We ran BEEF-vdW on zinc hafnium bismuth antimonide (Zn4Hf4BiSb3) (I4mm, #107) (remark: doubtful: it includes the strain energy of another functional's geometry) and found that its formation energy is -0.26 eV/atom. When magnesium cadmium zinc sulfide (MgCdZn2S4) (P-42m, #111) is calculated with mBEEF, the formation energy is -1.03 eV/atom. We ran r2SCAN meta-GGA on manganese cobalt boride (Mn2CoB2) (Cmmm, #65) and found that its formation energy is -0.39 eV/atom. We ran DFT (PBEsol) on titanium gold nickel boride (Ti2Au4Ni2B) (I4/mmm, #139) and found that its formation energy is -0.06 eV/atom.